{"compound": "the gas-phase insertion Pt(CH3)2(cod) + SiCl2 → Pt(SiCl2CH3)(CH3)(cod)", "system": "cod: 1,5-cyclooctadiene", "method": "transition-state theory with Eckart tunneling on r2SCAN-D4//ωB97X-D3(BJ)", "remark": "the same calculation in ωB97M-V missed its lab check on rates; overstated, as the saddle lies below the reactants; may be far slower at low pressure", "common logarithm of the high-pressure limiting rate coefficient in cm³ molecule⁻¹ s⁻¹ at 100 °C": -9.6, "common logarithm of the high-pressure limiting rate coefficient in cm³ molecule⁻¹ s⁻¹ at 200 °C": -9.6, "common logarithm of the high-pressure limiting rate coefficient in cm³ molecule⁻¹ s⁻¹ at 300 °C": -10.2, "common logarithm of the high-pressure limiting rate coefficient in cm³ molecule⁻¹ s⁻¹ at 400 °C": -11.0}
{"compound": "gas-phase ligand-exchange reaction MoF₅ + SiH₂Cl₂ → MoClF₄ + SiH₂ClF", "method": "transition-state theory with Eckart tunneling on PW6B95-D3(BJ)//ωB97X-D3(BJ)", "remark": "not checked against measurements", "common logarithm of the high-pressure limiting rate coefficient in cm³ molecule⁻¹ s⁻¹ at 100 °C": -17.0, "common logarithm of the high-pressure limiting rate coefficient in cm³ molecule⁻¹ s⁻¹ at 200 °C": -16.6, "common logarithm of the high-pressure limiting rate coefficient in cm³ molecule⁻¹ s⁻¹ at 300 °C": -16.3, "common logarithm of the high-pressure limiting rate coefficient in cm³ molecule⁻¹ s⁻¹ at 400 °C": -16.1}
{"compound": "bimolecular gas-phase abstraction step H + SiF₄ → SiF₃ + HF", "method": "transition-state theory with Eckart tunneling on PBE0-D3(BJ)//ωB97X-D3(BJ)", "common logarithm of the high-pressure limiting rate coefficient in cm³ molecule⁻¹ s⁻¹ at 100 °C": -33.2, "common logarithm of the high-pressure limiting rate coefficient in cm³ molecule⁻¹ s⁻¹ at 200 °C": -28.2, "common logarithm of the high-pressure limiting rate coefficient in cm³ molecule⁻¹ s⁻¹ at 300 °C": -24.9, "common logarithm of the high-pressure limiting rate coefficient in cm³ molecule⁻¹ s⁻¹ at 400 °C": -22.6}
{"compound": "gas-phase reaction Si(CH3)3(NHSi(CH3)3) + Si(O)(OSiH3)3 → Si(CH2)(CH3)2(NHSi(CH3)3) + Si(OH)(OSiH3)3", "system": "second reactant: a molecular model of a non-bridging oxygen, which is an Si-O radical; surface modeled: silica", "method": "transition-state theory with Eckart tunneling on PW6B95-D3(BJ)//ωB97X-D3(BJ)", "remark": "not checked against measurements; overstated, as the saddle lies below the reactants", "common logarithm of the high-pressure limiting rate coefficient in cm³ molecule⁻¹ s⁻¹ at 100 °C": -13.3, "common logarithm of the high-pressure limiting rate coefficient in cm³ molecule⁻¹ s⁻¹ at 200 °C": -14.3, "common logarithm of the high-pressure limiting rate coefficient in cm³ molecule⁻¹ s⁻¹ at 300 °C": -14.9, "common logarithm of the high-pressure limiting rate coefficient in cm³ molecule⁻¹ s⁻¹ at 400 °C": -15.3}
{"compound": "homogeneous gas-phase silylation step HfCl₄ + SiHCl₃ → Hf(SiCl₃)Cl₃ + HCl", "method": "transition-state theory with Eckart tunneling on PW6B95-D3(BJ)//ωB97X-D3(BJ)", "remark": "not checked against measurements", "common logarithm of the high-pressure limiting rate coefficient in cm³ molecule⁻¹ s⁻¹ at 100 °C": -40.5, "common logarithm of the high-pressure limiting rate coefficient in cm³ molecule⁻¹ s⁻¹ at 200 °C": -35.0, "common logarithm of the high-pressure limiting rate coefficient in cm³ molecule⁻¹ s⁻¹ at 300 °C": -31.3, "common logarithm of the high-pressure limiting rate coefficient in cm³ molecule⁻¹ s⁻¹ at 400 °C": -28.8}
{"compound": "gas-phase ligand-exchange reaction TaI₅ + Si₂H₆ → TaHI₄ + SiH₃SiH₂I", "method": "transition-state theory with Eckart tunneling on r2SCAN-D4//ωB97X-D3(BJ)", "remark": "not checked against measurements", "common logarithm of the high-pressure limiting rate coefficient in cm³ molecule⁻¹ s⁻¹ at 100 °C": -24.3, "common logarithm of the high-pressure limiting rate coefficient in cm³ molecule⁻¹ s⁻¹ at 200 °C": -22.3, "common logarithm of the high-pressure limiting rate coefficient in cm³ molecule⁻¹ s⁻¹ at 300 °C": -20.9, "common logarithm of the high-pressure limiting rate coefficient in cm³ molecule⁻¹ s⁻¹ at 400 °C": -20.0}
{"compound": "homogeneous gas-phase silylation step IrH(CO)₄ + Si₂H₆ → Ir(SiH₃)(CO)₄ + SiH₄", "method": "transition-state theory with Eckart tunneling on PBE0-D3(BJ)//ωB97X-D3(BJ)", "remark": "not checked against measurements", "common logarithm of the high-pressure limiting rate coefficient in cm³ molecule⁻¹ s⁻¹ at 100 °C": -44.0, "common logarithm of the high-pressure limiting rate coefficient in cm³ molecule⁻¹ s⁻¹ at 200 °C": -37.6, "common logarithm of the high-pressure limiting rate coefficient in cm³ molecule⁻¹ s⁻¹ at 300 °C": -33.4, "common logarithm of the high-pressure limiting rate coefficient in cm³ molecule⁻¹ s⁻¹ at 400 °C": -30.4}
{"compound": "gas-phase oxidative addition Rh(acac)(cod) + HI → RhH(acac)(cod)I", "system": "acac: acetylacetonate, cod: 1,5-cyclooctadiene", "method": "transition-state theory with Eckart tunneling on PW6B95-D3(BJ)//ωB97X-D3(BJ)", "remark": "the same calculation in ωB97M-V missed its lab check on rates; may be far slower at low pressure", "common logarithm of the high-pressure limiting rate coefficient in cm³ molecule⁻¹ s⁻¹ at 100 °C": -15.8, "common logarithm of the high-pressure limiting rate coefficient in cm³ molecule⁻¹ s⁻¹ at 200 °C": -15.5, "common logarithm of the high-pressure limiting rate coefficient in cm³ molecule⁻¹ s⁻¹ at 300 °C": -15.2, "common logarithm of the high-pressure limiting rate coefficient in cm³ molecule⁻¹ s⁻¹ at 400 °C": -15.0}
{"compound": "gas-phase abstraction Co(tmeda)Cl2 + H → Co(CH3N(CH3)CH2CHN(CH3)CH3)Cl2 + H2", "system": "tmeda: tetramethylethylenediamine", "method": "transition-state theory with Eckart tunneling on r2SCAN-D4//ωB97X-D3(BJ)", "remark": "not checked against measurements; spin-contaminated; part of the path wasn't followed, so the barrier may be higher", "common logarithm of the high-pressure limiting rate coefficient in cm³ molecule⁻¹ s⁻¹ at 100 °C": -9.1, "common logarithm of the high-pressure limiting rate coefficient in cm³ molecule⁻¹ s⁻¹ at 200 °C": -9.3, "common logarithm of the high-pressure limiting rate coefficient in cm³ molecule⁻¹ s⁻¹ at 300 °C": -9.5, "common logarithm of the high-pressure limiting rate coefficient in cm³ molecule⁻¹ s⁻¹ at 400 °C": -9.6}
{"compound": "gas-phase reaction SiCl(CH₃)₃ + HCOOH → Si(CH₃)₃(OCHO) + HCl", "method": "transition-state theory with Eckart tunneling on PW6B95-D3(BJ)//ωB97X-D3(BJ)", "remark": "the same calculation in ωB97M-V missed its lab check on rates", "common logarithm of the high-pressure limiting rate coefficient in cm³ molecule⁻¹ s⁻¹ at 100 °C": -29.0, "common logarithm of the high-pressure limiting rate coefficient in cm³ molecule⁻¹ s⁻¹ at 200 °C": -26.1, "common logarithm of the high-pressure limiting rate coefficient in cm³ molecule⁻¹ s⁻¹ at 300 °C": -24.1, "common logarithm of the high-pressure limiting rate coefficient in cm³ molecule⁻¹ s⁻¹ at 400 °C": -22.7}
{"compound": "gas-phase reaction H2O + SiH(NH2)3 → H2 + Si(OH)(NH2)3", "system": "second reactant: a molecular model of a hydride on nitride; surface modeled: silicon nitride", "method": "transition-state theory with Eckart tunneling on ωB97M-V//ωB97X-D3(BJ)", "remark": "not checked against measurements", "common logarithm of the high-pressure limiting rate coefficient in cm³ molecule⁻¹ s⁻¹ at 100 °C": -30.7, "common logarithm of the high-pressure limiting rate coefficient in cm³ molecule⁻¹ s⁻¹ at 200 °C": -27.2, "common logarithm of the high-pressure limiting rate coefficient in cm³ molecule⁻¹ s⁻¹ at 300 °C": -24.9, "common logarithm of the high-pressure limiting rate coefficient in cm³ molecule⁻¹ s⁻¹ at 400 °C": -23.2}
{"compound": "gas-phase reaction Si(CH3)3(N(CH3)2) + cyclo[NHSiH2NHSiH2] → Si(CH3)3(cyclo[NSiH2NHSiH2]) + HN(CH3)2", "system": "second reactant: a molecular model of a silazane ring of two Si; surface modeled: silicon nitride", "method": "transition-state theory with Eckart tunneling on PW6B95-D3(BJ)//ωB97X-D3(BJ)", "remark": "not checked against measurements; a structure keeps a stray imaginary mode", "common logarithm of the high-pressure limiting rate coefficient in cm³ molecule⁻¹ s⁻¹ at 100 °C": -31.5, "common logarithm of the high-pressure limiting rate coefficient in cm³ molecule⁻¹ s⁻¹ at 200 °C": -28.2, "common logarithm of the high-pressure limiting rate coefficient in cm³ molecule⁻¹ s⁻¹ at 300 °C": -26.1, "common logarithm of the high-pressure limiting rate coefficient in cm³ molecule⁻¹ s⁻¹ at 400 °C": -24.6}